Calculations on hexagonal BeP<sub>2</sub>SSc<sub>2</sub> [P-6m2, hexagonal] (at 1.5 GPa) with PBE yield a directionally averaged hole effective mass (harmonic mean) of 0.386 m0. With r2SCAN+D3(BJ), we obtain for InGaSe2 [P3m1] (-0.75% biaxial strain in the (0001) plane) a directionally averaged hole effective mass (harmonic mean) of 0.335 m0, a strain energy per atom of 1.046 meV/atom and an average of the two in-plane principal stresses (tension taken as positive) of -0.791 GPa.